{"compound": "triclinic Mg2ZnNiF8", "space_group": "P-1", "method": "HSE", "computed band gap Eg [eV]": 6.5}